Simulation summary

formula	space group	functional	magnetization M [μ_B/atom]
Zn₂RhV₃O₈	R3̄m	r2SCAN	0.00
BaThAlP₃	Cmcm	r2SCAN	0.00